First-principles data

crystal & symmetry & system & theory & remark & net spin moment of the cell [μB] & largest spin moment on one atom [μB] \\
\hline
ordered Hf$_{0.75}$Zr$_{0.25}$O$_{2}$ & Pm, no. 6 & neutral vacancy on the Zr sublattice (VZr), 48-atom cell & r²SCAN+D3(BJ) & - & 4 & 0.815 \\
Na4AgI5 & R-3m & neutral Na vacancy (site 2 of 2), 30-atom cell & DFT-PBEsol & doubtful: the moment doesn't fit the electron count, so bands are partly filled on this k-mesh & 0.765 & 0.090 \\